Calculated properties

Crystal	Symmetry	System	Functional	Remark	Result
Nb3ZnMgIn	I4/mmm	-	DFT (r2SCAN)	-	ΔHf -0.05 eV atom⁻¹
Pt2ScSi2	P4/nmm, No. 129	point defect Ni_Si (4-fold site), site fraction 1/16	N12	doubtful: it includes the strain energy of another functional's geometry	ΔE_sub 0.66 eV
Cr2Ti	Fd-3m, No. 227	point defect Ta_Cr, site fraction 1/16	DFT (LDA)	-	average DOS within approximately ±0.4 eV of the Fermi level 0.735 states/eV per atom
Mg2C	Fm-3m	(110) surface, 11.5 Å film	TASK	-	electron affinity 2.54 eV
VRb2Se5	C2, No. 5	(001) surface plane, 14.8 Å thick	r2SCAN+rVV10	not the ground state	net magnetization 0.04 μB per atom
GaAl4B3P8	Cm	Si substituting for P (site 6 of 6), 12.5% Si	DFT (LDA)	-	calculated max. energy gap near EF 0.637 eV; calculated energy gap between occupied and unoccupied states 0.000 eV
Cu9Ag	P4/mmm, No. 123	(110) surface plane, 7.3 Å thick	r2SCAN+D3(BJ)-ATM	-	average DOS within approximately ±0.2 eV of the Fermi level 0.329 states/eV per atom
SnPt9Mn2	P4/mmm, No. 123	-	r2SCAN-L	-	average DOS within approximately ±0.4 eV of the Fermi level 0.705 states/eV per atom; spin polarization around the Fermi energy 19.46 %; maximum site-projected spin moment 3.932 μ_B
Ti2SiAsTe2	P-4m2	sheet, 2 layers	DFT (LDA)	-	work function Φ 4.87 eV
Bi2YLa	R-3m, No. 166	(11-20) surface plane, 4.5 Å thick	DFT-PBEsol	-	E_surf 0.87 J/m^2
AlBa2Te4	P21/m, No. 11	-	DFT (r2SCAN)	-	lattice parameter along the a axis 8.163 Å; b lattice parameter 6.778 Å; unit-cell parameter c 9.926 Å
Ta5Ti	P-6m2	-	DFT (r2SCAN)	-	average DOS within approximately ±0.4 eV of the Fermi level 1.059 states/eV per atom
CuAsSe2	Pnma, No. 62	point defect Mn_Cu, 25% Mn-doped	r2SCAN+D3(BJ)	doubtful: the moment doesn't fit the electron count, so bands are partly filled on this k-mesh	net spin magnetisation per cell 4.571 μ_B; maximum site-projected spin moment 4.301 μ_B
orthorhombic CuSrO2	-	point defect Co_Cu, site fraction 1/8	DFT (r2SCAN)	doubtful	average DOS within approximately ±0.4 eV of the Fermi level 0.173 states/eV per atom; spin polarization around the Fermi energy -6.36 %; net spin magnetisation per cell 1.947 μ_B
D019 Fe3Ga	P63/mmc	Mg substituting for Fe, 1 in 18	DFT-PBEsol	-	ΔE_sub 0.84 eV
InAgSr3	-	film, in (001) orientation,, ~11 Å thick ({110} of the parent tetragonal lattice), outermost In replaced by Tl	DFT-PBEsol	doubtful	average DOS within approximately ±0.2 eV of the Fermi level 1.002 states/eV per atom